At the r2SCAN+rVV10 level, AgBO2 (C2/m) shows a shortest interatomic distance involving Ag of 2.162 Å.